berlinite (AlPO4) (space group P3121), Ti on Al's site | r²SCAN with HSE06 band edges | PL band width W(300 K) for hole capture by the 0 state 0.89 eV
2H-AlN, defect pair of the nitrogen self-interstitial and nitrogen-site oxygen (N$_{i}$–O$_{N}$) | HSE06 (remark: O_N–N_i(+2) is lower with its parts further apart; the host may rearrange around O_N–N_i(+2)) | E$_b$ for O$_{N}$ (q = +1) + N$_{i}$ (q = +1) → (O$_{N}$–N$_{i}$) (q = +2) (positive = bound) -1.19 eV
Heusler AlAu$_2$Mn(110) surface, terminated by AlAu2Mn over AlAu2Mn | r2SCAN | work function φ 4.54 eV
orthorhombic Al$_2$O$_5$Si (space group Pnnm), oxygen vacancy (V$_{O}$), Wyckoff site 4g, x = 0.08, y = 0.14, z = 0 | r²SCAN with HSE06 band edges (remark: further charges may be stable) | E$_{ZPL}$ (hole capture, initial charge +1) 3.49 eV | d$_{FC}$ (hole capture, initial charge state +1) 2.48 eV | average phonon energy for hole capture in charge state +1 54 meV | Huang–Rhys factor (lower bound) for hole capture in the +1 charge state 45.7 | classical hole capture barrier from the configuration coordinate diagram (initial charge +1) 0.10 eV | peak emission energy E$_{em}$ for hole capture at charge +1 (if radiative) 1.02 eV